Computed values

substrate-free ZrO₂ film 8 cation layers thick, cut parallel to the (110) plane of the monoclinic P21/c crystal, ε∥ = -1.5% (biaxial), no surface passivation by r2SCAN+rVV10 (remark: not checked against measurements) → ECN of cation layer 1 from each surface, averaged over the two sides 5.4, ECN of cation layer 2 from each surface, averaged over the two sides 6.5, ECN of cation layer 3 from each surface, averaged over the two sides 6.8, ECN of cation layer 4 from each surface, averaged over the two sides 6.7
substrate-free HfO₂ film 6 cation layers thick, cut parallel to the (001) plane of the monoclinic P21/c crystal, in-plane lattice constants optimized, areas taken before relaxation, unpassivated by r2SCAN+rVV10 (remark: not checked against measurements) → ECN of cation layer 1 from each surface, averaged over the two sides 4.9, ECN of cation layer 2 from each surface, averaged over the two sides 6.2, ECN of cation layer 3 from each surface, averaged over the two sides 6.4
substrate-free Hf₀.₅Zr₀.₅O₂ film 8 cation layers thick, cut parallel to the (110) plane of the monoclinic P21/c crystal, Hf and Zr on alternating planes, each surface covered with 3 H₂O per 38 Å² cell by r2SCAN+rVV10 (remark: not checked against measurements; sensitive to the arrangement of H) → effective coordination number (ECoN) of cation layer 1 from the higher-vacuum-level surface 6.6, effective coordination number (ECoN) of cation layer 2 from the higher-vacuum-level surface 6.8, effective coordination number (ECoN) of cation layer 3 from the higher-vacuum-level surface 6.7, effective coordination number (ECoN) of cation layer 4 from the higher-vacuum-level surface 6.8, effective coordination number (ECoN) of cation layer 5 from the higher-vacuum-level surface 6.8, effective coordination number (ECoN) of cation layer 6 from the higher-vacuum-level surface 6.7
freestanding anatase (I41/amd) TiO₂ (100) slab with 8 cation layers, 2×1 lateral supercell (A = 72 Å²), top and bottom surfaces each carrying 4 H₂O by r2SCAN+rVV10 (remark: not checked against measurements) → ECN of cation layer 1 from each surface, averaged over the two sides 5.5, ECN of cation layer 2 from each surface, averaged over the two sides 5.8, ECN of cation layer 3 from each surface, averaged over the two sides 5.9, ECN of cation layer 4 from each surface, averaged over the two sides 5.9
free-standing wurtzite (P6_3mc) ZnO(0001) slab with 6 cation layers, 2×2 lateral supercell (A = 36 Å²), F⁻ anions added on the positive polar face and H⁺ cations on the negative one, 2 per face by r2SCAN+rVV10 (remark: not checked against measurements) → eff. coordination no., cation layer 1 from the positive-polarization side 4.3, eff. coordination no., cation layer 2 from the positive-polarization side 4.0, eff. coordination no., cation layer 3 from the positive-polarization side 4.0, eff. coordination no., cation layer 4 from the positive-polarization side 4.0, eff. coordination no., cation layer 5 from the positive-polarization side 4.0, eff. coordination no., cation layer 6 from the positive-polarization side 3.8
a free-standing (100) film of 6 cation layers cut from θ (C2/m) Al2O3, indexed on a 11.8 × 2.9 × 5.6 Å cell, 2×1 cell, with 1 × (O added as a peroxide) on each face per 33 Å² cell by r2SCAN+rVV10 (remark: not checked against measurements) → ECN of cation layer 1 from each surface, averaged over the two sides 4.7, ECN of cation layer 2 from each surface, averaged over the two sides 4.9, ECN of cation layer 3 from each surface, averaged over the two sides 4.9